Compound, Case, Method, Remark, Minimum Si–Si bond length [Å], Si-Si bond length (max) [Å], r(Si_surf–O_ads) [Å]
silicon (100) surface in the 2×1 reconstruction with one fluorine atom bonded to each dimer atom, "surface Si atom (bonded to 3 Si, and to O of the adsorbate; 1.5 Å below the adsorbate-free surface's top heavy atom) beside reacted Si(OEt)4 (split into C6H15FO3Si (with F from the slab, with no bond to the surface) and C2H5O (on Si)), coverage 0.85 per nm²", r2SCAN+rVV10, other products may be lower, 2.35, 2.43, 1.62